Computed values

| formula | case | theory | remark | harmonic frequency [cm^-1] |
|---|---|---|---|---|
| α-quartz SiO2(0001), bare and siloxane-reconstructed | gain peak (mostly the antisymmetric deformation of CH3 bonded to Si) in the infrared difference spectrum (after less before, reacting groups only, field normal to the surface, 20 cm-1 line width) of the step SiMe3(NMe2) → SiMe3* + NMe2*, A_cell = 1.4 nm² | r²SCAN+rVV10 | such values missed their lab check in r2SCAN+rVV10; the product may have lower forms | 1455 |